Calculated properties

crystal & theory & remark & result \\
\hline
AlN/GaN heterojunction at +0% strain with TiN as the gate, a 7 ML barrier and In in atomic plane 6 of the channel & DFT (PBEsol) & planes in order from the GaN & 2DEG density 10.9 10¹²/cm²; buckling height of the least buckled nitride plane 0.57 angstrom; depth of the electron gas 11.9 angstrom; energy splitting between quantized subbands 0.744 eV \\
NbC on GaN with a 14-plane AlN interlayer (strain −2.4%, indium in plane no. 4 of the channel) & DFT (PBEsol) & planes in order from the GaN & 2DEG density 25.3 10¹²/cm²; mean barrier height ⟨Φ$_B$⟩ 2.08 eV; buckling height of the least buckled nitride plane 0.60 angstrom; depth of the electron gas 7.87 angstrom; energy splitting between quantized subbands 1.17 eV \\
AlN/GaN heterojunction at +0% strain with NbN as the gate, a 7 ML barrier and In in atomic plane 3 of the channel & PBE & planes in order from the GaN & 2DEG density 20.4 10¹²/cm²; mean barrier height ⟨Φ$_B$⟩ 1.62 eV; buckling height of the least buckled nitride plane 0.58 angstrom; depth of the electron gas 5.85 angstrom; energy splitting between quantized subbands 0.947 eV \\
TiC-gated GaN with a 10-monolayer nitride barrier (layer sequence 8×Al, 2×Ga) and In in channel monolayer 5 at strain ε = +0.5% & PBE & planes in order from the GaN & 2DEG density 5.36 10¹²/cm²; buckling height of the least buckled nitride plane 0.58 angstrom; depth of the electron gas 10.2 angstrom; energy splitting between quantized subbands 0.902 eV \\
Hf-gated AlN/GaN (6 ML barrier, ε = −0.6%, In in channel layer 4) & LDA & planes in order from the GaN & 2DEG density 28.8 10¹²/cm²; buckling height of the least buckled nitride plane 0.55 angstrom; depth of the electron gas 7.52 angstrom \\
HfN on nitride planes Al·Al·Al·Al·Al·Al·Al·Al·Al·Al·Al·Al·Al·Al on GaN at −2.4% strain, In in channel plane 2 & DFT (PBEsol) & planes in order from the GaN & 2DEG density 42.1 10¹²/cm²; mean barrier height ⟨Φ$_B$⟩ 1.50 eV; buckling height of the least buckled nitride plane 0.59 angstrom; depth of the electron gas 3.52 angstrom; energy splitting between quantized subbands 1.12 eV \\